Calculated properties

Compound; System; Method; Remark; Result
C solute at the Σ7(321)[-111] STGB of fcc Cu; Γ = 1/0.96 atoms/nm²; r2SCAN; only its sign was checked against measurements; "Rice-Wang strengthening energy per solute atom (positive = strengthening, negative = embrittling), solute left at its as-cleaved site 0.13 eV; ΔW_sep (solute at its as-cleaved surface site) 0.02 J m⁻²"
In at the Σ11 (332)[1-10] symmetric tilt grain boundary in bcc Mo; one solute atom per 0.93 nm²; RPBE; only its sign in r2SCAN was checked against measurements; Rice-Wang strengthening energy per solute atom (positive = strengthening, negative = embrittling), solute left at its as-cleaved site -1.12 eV
B solute at the (10-11)[1-210] symmetrical tilt grain boundary in hcp Ru; Γ = 1/0.66 atoms/nm²; RPBE; only its sign in r2SCAN was checked against measurements; Rice-Wang change in work of separation per solute atom, solute at its most stable site on either fracture surface (negative if embrittling) -1.53 eV